| compound | case | functional | remark | quadrupole coupling C_Q of ¹⁷O [MHz] | field-gradient asymmetry η |
|---|---|---|---|---|---|
| amorphous InGaZnO4 | O atom (bonded to 3 In and 1 Ga; 3.40 Å from the defect) at an O vacancy (charge 0; the missing O was bonded to 1 In, 1 Ga and 1 Zn; nearest metals In at 1.8 Å, Zn at 1.9 Å, Ga at 2.3 Å, In at 2.9 Å and In at 3.5 Å) | r2SCAN meta-GGA | such values missed their lab check; a learned potential made the glass | 3.30 | 0.62 |